First-principles data

Crystal & Symmetry & Functional & Remark & Formation energy [eV per atom] \\
\hline
TaTe₂H & R3m & rVV10 & - & -0.32 \\
GaNiCaSr & R3m & DFT-HSE06 & doubtful: it includes the strain energy of another functional's geometry & -0.27 \\